Ta2Nb2CrN5 (I4mm), (110) surface, 6.5 Å film
functional: HSE06
remark: not the ground state
magnetization M: 0.30 μ_B/atom

NiBa2Ge (No. 160), neutral Ba monovacancy (site 2 of 2), 28-atom cell
functional: r2SCAN
mean radial shift ⟨Δr⟩ of the defect's first neighbours (negative if inward): 0.002 Å
displacement d_max of the most displaced host atom: 0.105 Å